Computed values

crystal & space group & functional & average distance from the Li site to its first coordination shell [angstrom] \\
\hline
Li$_{3}$GaP$_{2}$O$_{8}$ & C2/m, #12 & r²SCAN & 2.073 \\